Simulation summary

| compound | symmetry | functional | lowest ω_opt(Γ) (< 0 if imaginary) [cm⁻¹] |
|---|---|---|---|
| KNaSrCaCl6 | R3 | MACE-MPA-0 (machine-learned potential) | 64.77 |